A neutral vacancy on the hafnium sublattice in MoTa2HfC4 in I-4m2, no. 119 (simulation box of 32 atoms) was studied in DFT-r2SCAN, where its average nearest-neighbor outward relaxation at the defect site equals -0.034 angstrom and its largest displacement of a host atom equals 0.226 angstrom. Within DFT-r2SCAN, a neutral vacancy on the tellurium sublattice (3-fold site) in Rb2Te5 in C2/m, no. 12 (simulation box of 28 atoms) is found to have an average nearest-neighbor outward relaxation at the defect site of -0.117 angstrom and a largest displacement of a host atom of 0.500 angstrom. A neutral vacancy on the copper sublattice (8-fold site) in Ga2Cu2NiPdZr2 in P-4m2, no. 115 (simulation box of 32 atoms) was studied in DFT-r2SCAN, where its average nearest-neighbor outward relaxation at the defect site equals -0.073 angstrom and its largest displacement of a host atom equals 0.175 angstrom. A neutral sulfur antisite on the tin site in Pt2Sn2SSe7 in P1, no. 1 (simulation box of 36 atoms) was studied in r2SCAN+rVV10, where its average nearest-neighbor outward relaxation at the defect site equals -0.097 angstrom and its largest displacement of a host atom equals 0.161 angstrom. A neutral vacancy on the copper sublattice (site 4 of 5) in Cu11NiPt4 in Fmmm, no. 69 (simulation box of 32 atoms) was studied in DFT-r2SCAN, where its average nearest-neighbor outward relaxation at the defect site equals -0.024 angstrom and its largest displacement of a host atom equals 0.037 angstrom. Within DFT-r2SCAN, a neutral In vacancy (site 3 of 3) in InAlP2 in Cm (36-atom cell) is found to have an average nearest-neighbor outward relaxation at the defect site of -0.813 angstrom and a largest displacement of a host atom of 2.370 angstrom. Within DFT-r2SCAN, a neutral vacancy on the tin sublattice in SnNi2Sb in P-6m2, no. 187 (simulation box of 32 atoms) is found to have an average nearest-neighbor outward relaxation at the defect site of 0.045 angstrom and a largest displacement of a host atom of 0.075 angstrom. A neutral Zn-on-Cd antisite in MgCdZn2Te4 in Pm (32-atom cell) was studied in DFT-r2SCAN, where its average nearest-neighbor outward relaxation at the defect site equals -0.147 angstrom and its largest displacement of a host atom equals 0.158 angstrom. Within DFT-r2SCAN, a neutral vacancy on the indium sublattice in In2PdY6 in P-62m, no. 189 (simulation box of 27 atoms) is found to have an average nearest-neighbor outward relaxation at the defect site of -0.030 angstrom and a largest displacement of a host atom of 0.455 angstrom. Within r2SCAN+rVV10, a neutral S-on-Mo antisite (site 1 of 4) in Mo4SSe5Te2 in P1 (24-atom cell) is found to have an average nearest-neighbor outward relaxation at the defect site of 0.056 angstrom and a largest displacement of a host atom of 0.199 angstrom. A neutral Si vacancy in NbMoSi in Pnma (24-atom cell) was studied in DFT-r2SCAN, where its average nearest-neighbor outward relaxation at the defect site equals -0.053 angstrom and its largest displacement of a host atom equals 0.122 angstrom. A neutral vacancy on the ruthenium sublattice in Ga3Ru2Mg3 in P-62m, no. 189 (simulation box of 24 atoms) was studied in DFT-r2SCAN, where its average nearest-neighbor outward relaxation at the defect site equals 0.003 angstrom and its largest displacement of a host atom equals 0.098 angstrom.